First-principles data

Q: What does ωB97M-V//ωB97X-D3(BJ) give for gaseous Mg(CF3)Cl (name: chloro(trifluoromethyl)magnesium)?
A: The magnesium 3s content of the orbital containing the added electron in the relaxed negative ion is 58 %, the carbon 2s content of the orbital containing the added electron in the relaxed negative ion is 6 %, the chlorine 3p content of the orbital containing the added electron in the relaxed negative ion is 5 %, the portion of the geometry-optimised anion's extra-electron orbital falling outside the shells occupied in the free atoms is 25 % and the root-mean-square orbital radius r_rms of the excess electron (relaxed anion) is 2.2 Å.

Task: estimate the ωB97M-V//ωB97X-D3(BJ) result for gaseous MgF(NH2) (name: amidofluoromagnesium).
Answer: magnesium 3s content of the orbital containing the added electron in the relaxed negative ion 56 %, portion of the geometry-optimised anion's extra-electron orbital falling outside the shells occupied in the free atoms 34 % and root-mean-square orbital radius r_rms of the excess electron (relaxed anion) 2.7 Å

Q: What does ωB97M-V//ωB97X-D3(BJ) give for gaseous MgFCl (name: chlorofluoromagnesium)?
A: The magnesium 3s content of the orbital containing the added electron in the relaxed negative ion is 63 %, the chlorine 3p content of the orbital containing the added electron in the relaxed negative ion is 6 %, the portion of the geometry-optimised anion's extra-electron orbital falling outside the shells occupied in the free atoms is 26 % and the root-mean-square orbital radius r_rms of the excess electron (relaxed anion) is 2.4 Å.

Q: What does ωB97M-V//ωB97X-D3(BJ) give for gaseous Mg(CF3)2 (name: bis(trifluoromethyl)magnesium)?
A: The magnesium 3s content of the orbital containing the added electron in the relaxed negative ion is 54 %, the carbon 2s content of the orbital containing the added electron in the relaxed negative ion is 10 %, the carbon 2p content of the orbital containing the added electron in the relaxed negative ion is 7 %, the portion of the geometry-optimised anion's extra-electron orbital falling outside the shells occupied in the free atoms is 27 % and the root-mean-square orbital radius r_rms of the excess electron (relaxed anion) is 2.2 Å.

Q: What does ωB97M-V//ωB97X-D3(BJ) give for gaseous MgCl(OSiMe3) (name: chloro(trimethylsiloxo)magnesium)?
A: The magnesium 3s content of the orbital containing the added electron in the relaxed negative ion is 64 %, the chlorine 3p content of the orbital containing the added electron in the relaxed negative ion is 6 %, the portion of the geometry-optimised anion's extra-electron orbital falling outside the shells occupied in the free atoms is 24 % and the root-mean-square orbital radius r_rms of the excess electron (relaxed anion) is 2.3 Å.